Computed values

r2SCAN+rVV10 run on CF4 adsorbed on fluorinated monoclinic HfO2(-111), with 18.3 F per nm², coverage 0.76 per nm², intact (remark: the surface is metastable, as it has a lower form) finished: net atoms-in-molecules (Bader) charge on the adsorbate = 0.00 e, vacuum-level change caused by the adsorbate = -0.15 eV
rev-vdW-DF2 run on SiBr2CH3 adsorbed on Si-terminated C49-TiSi2(021) (axes a < c < b) finished: net QTAIM charge on the adsorbate = -0.15 e, adsorption-induced work function shift Δφ for a surface area of 1.36 nm² per adsorbate = -0.15 eV, highest-frequency harmonic mode of the adsorbate = 3026 cm^-1
r2SCAN+rVV10 run on GaEt3 adsorbed on Si0.5Ge0.5(100)-(2×1), with one H on each dimer atom, intact molecule, surface coverage 0.82 nm^-2 (remark: one random arrangement of the alloy) finished: net atoms-in-molecules (Bader) charge on the adsorbate = -0.06 e, vacuum-level change caused by the adsorbate = 0.10 eV
rev-vdW-DF2 run on Mo(CH3C(CH2)(CH3)N)((CH3)3CN)Cl2 adsorbed on Mo(110) finished: net QTAIM charge on the adsorbate = -2.64 e, adsorption-induced work function shift Δφ for a surface area of 1.75 nm² per adsorbate = -0.99 eV, highest-frequency harmonic mode of the adsorbate = 3047 cm^-1
r2SCAN+rVV10 run on TiBr4 adsorbed on H-terminated Si(100)-(2×1) with one H per dimer atom, intact molecule, surface coverage 0.85 nm^-2 finished: net atoms-in-molecules (Bader) charge on the adsorbate = -0.01 e, vacuum-level change caused by the adsorbate = 0.03 eV
rev-vdW-DF2 run on N2 on F-precovered Ir(111) (13.6 F/nm²), surface cell area 1.03 nm² finished: net QTAIM charge on the adsorbate = 0.08 e, change in surface work function after adsorption = -0.29 eV, highest-frequency harmonic mode of the adsorbate = 2271 cm^-1
rev-vdW-DF2 run on CO on N-precovered Ru(0001) (3.9 N/nm²), surface cell area 1.02 nm² (remark: the search may have missed a lower arrangement of the layer) finished: net QTAIM charge on the adsorbate = -0.18 e, change in surface work function after adsorption = 0.15 eV, highest-frequency harmonic mode of the adsorbate = 1979 cm^-1
r2SCAN+rVV10 run on HfCl4 on fluorinated α-Al2O3(0001) (5.1 terminal and 5.1 bridging F per nm²), intact molecule, surface coverage 0.73 nm^-2 finished: net atoms-in-molecules (Bader) charge on the adsorbate = 0.02 e, vacuum-level change caused by the adsorbate = -0.56 eV
r2SCAN+rVV10 run on WCl5 adsorbed on amorphous SiO2 with 4.1 OH per nm², coverage 0.69 per nm², intact (remark: one small patch, and a learned potential made the glass; the surface is metastable, as it has a lower form) finished: net atoms-in-molecules (Bader) charge on the adsorbate = -0.07 e, vacuum-level change caused by the adsorbate = 0.44 eV, absolute net spin population of the adsorbate from Hirshfeld analysis = 0.97 μB
r2SCAN+rVV10 run on pyridine adsorbed on fluorinated wurtzite ZnO(10-10), with 11.9 F per nm², intact molecule, surface coverage 0.75 nm^-2 (remark: the surface is metastable, as it has a lower form; a bond of the surface opens) finished: net atoms-in-molecules (Bader) charge on the adsorbate = 0.17 e, vacuum-level change caused by the adsorbate = -1.41 eV
r2SCAN+rVV10 run on β-Si3N4(0001) surface bearing 6.0 OH and 6.0 NH per nm², with adsorbed BCl3, intact molecule, surface coverage 0.67 nm^-2 (remark: the surface is metastable, as it has a lower form; a bond of the surface opens) finished: net atoms-in-molecules (Bader) charge on the adsorbate = 0.01 e, vacuum-level change caused by the adsorbate = 0.67 eV
r2SCAN+rVV10 run on SiMe3Cl adsorbed on hydroxylated β-Ga2O3(010), with 5.8 terminal OH and 5.8 bridging OH per nm², intact molecule, surface coverage 0.73 nm^-2 (remark: at best metastable, as a reacted form is lower in r2SCAN+rVV10) finished: net atoms-in-molecules (Bader) charge on the adsorbate = 0.02 e, vacuum-level change caused by the adsorbate = -0.42 eV
rev-vdW-DF2 run on PO adsorbed on Rh(211) finished: net QTAIM charge on the adsorbate = -0.17 e, adsorption-induced work function shift Δφ for a surface area of 1.07 nm² per adsorbate = 0.28 eV, highest-frequency harmonic mode of the adsorbate = 980 cm^-1
rev-vdW-DF2 run on Mo(N(CH3)2) adsorbed on Si-terminated hexagonal MoSi2(10-11) finished: net QTAIM charge on the adsorbate = 0.20 e, adsorption-induced work function shift Δφ for a surface area of 1.07 nm² per adsorbate = -0.90 eV, highest-frequency harmonic mode of the adsorbate = 3011 cm^-1
rev-vdW-DF2 run on Ta(N(CH3)2)3 adsorbed on the Al-terminated Al3Ta(110) surface finished: net QTAIM charge on the adsorbate = -0.95 e, adsorption-induced work function shift Δφ for a surface area of 1.86 nm² per adsorbate = -0.73 eV, highest-frequency harmonic mode of the adsorbate = 3020 cm^-1
rev-vdW-DF2 run on CHCCHCC adsorbed on Al/Rh-terminated RhAl(110) finished: net QTAIM charge on the adsorbate = -1.51 e, adsorption-induced work function shift Δφ for a surface area of 1.01 nm² per adsorbate = -0.46 eV, highest-frequency harmonic mode of the adsorbate = 3033 cm^-1